polar orthorhombic (Pca21) ZrO2 with Y on 6.25% of the cation sites, Ce on 3.12% of the cation sites and compensating vacancies on 1.56% of the O sites, stress-free, one quasi-random Zr29Y2CeO63 cell, uniform polarization reversal through the tetragonal structure; PBEsol (remark: not checked against measurements); activation barrier for ferroelectric switching 30.4 meV per formula unit; energy difference between the reversed and initial states at fixed dopant positions 21.4 meV per formula unit; ferroelectric polarization Ps along c, half of the total reversal 2P_s 46.1 μC/cm2
B-doped wurtzite Al0.67Sc0.33N with B on 16.7% of cation sites, (0001) film at 0% biaxial strain, one quasi-random Al24Sc16B8N48 cell, uniform polarization reversal through the layered hexagonal structure; HSE06 on r2SCAN+rVV10 geometries (remark: not checked against measurements); activation barrier for ferroelectric switching 233.2 meV per formula unit